Simulation summary

Zr2N2Te [P-3m1], (01-12) surface by r²SCAN => surface energy σ 0.82 J/m^2
Cs₁₅AgPd₈I₁₆Cl₃₂(110) slab [C2, no. 5] by r²SCAN => surface energy σ 0.12 J/m^2
Sc2Fe2RuAl [Cmcm], (112) surface by r²SCAN => surface energy σ 1.93 J/m^2
AlVO₃(011̄2) slab [R3̄, no. 148] by r²SCAN => surface energy σ 1.50 J/m^2
YZr2VO8 [I-4], (100) surface by r²SCAN => surface energy σ 1.16 J/m^2
ZrTiTaWN5 [R3m], (0001) surface by r²SCAN => surface energy σ 1.19 J/m^2
RuIrTe₄(101̄) slab [P2₁/c, no. 14] by r2SCAN+rVV10 => surface energy σ 0.99 J/m^2
CaAl₃(101̄0) slab [P6₃/mmc, no. 194] by r²SCAN => surface energy σ 0.88 J/m^2
LiCa₂IBr₂ClF(101̄) slab [P2₁/m, no. 11] by r2SCAN+rVV10 => surface energy σ 0.23 J/m^2
moganite (silicon dioxide), (101̄) surface by r²SCAN => surface energy σ 1.66 J/m^2 [experiment: SiO2 (phase not stated): mean surface energy 0.307 J/m² (silica)]
SrCaAgIO₆(011) slab [Pc, no. 7] by r²SCAN => surface energy σ 0.74 J/m^2
ordered Sr₀.₂₅Ca₀.₇₅Lu₂O₄(001) slab [Pmn2₁, no. 31] by r²SCAN => surface energy σ 1.28 J/m^2